At the r2SCAN ΔSCF on r2SCAN+rVV10 geometries level, an F atom (in FN; bonded to N) of reacted NF3 (split into FN (on O) and 2 × F (on Zn)) on clean wz-ZnO(10-10) surface (θ = 0.75 nm⁻²) (remark: not checked against measurements; other products may be lower; less sure, as electrons probably drifted into a level that the hole pulls down) shows a F 1s XPS chemical shift referenced to the F atom bonded to N in the free NF₃ molecule of -4.20 eV and a final-state relaxation contribution to the F 1s chemical shift from fluorine bonded to nitrogen in the free NF₃ molecule of -3.00 eV. According to BEEF-vdW on rev-vdW-DF2 geometries, an ordered monolayer of the thiol C6H5F9S (R-SH → RS* + ½ H2, R = 1H,1H,2H,2H-perfluorohexyl) on adsorbate-free TiN(100) (coverage 3.2 molecules nm⁻², 2 per surface cell) (remark: not checked against measurements) has a reaction energy per molecule relative to the uncoated surface and gas-phase molecules (negative = favorable) of -1.40 eV and a work function Φ of the uncoated substrate of 3.15 eV. At the r2SCAN+rVV10//rev-vdW-DF2 level, the reaction SiH(CH3)2* → Si(CH3)2* + H* on Pt(111) (remark: not checked against measurements) shows a reaction energy at infinite separation of the adsorbed species of -1.30 eV. According to DFT-PBEsol, N,Cl-codoped polar orthorhombic ZrO₂ (Pca2_1) with N on 1.56% and Cl on 1.56% of the anion sites (Zr₃₂O₆₂NCl cell relaxed to zero stress, spatially uniform P reversal passing through the tetragonal configuration) (remark: the same calculation in r2SCAN+rVV10 missed its lab check; real films switch at far lower fields) has an ideal coercive field from the steepest point of the switching energy profile, forward of 11.3 MV/cm and a backward-switching intrinsic E_c, from the steepest gradient of the energy–polarization path of 10.7 MV/cm.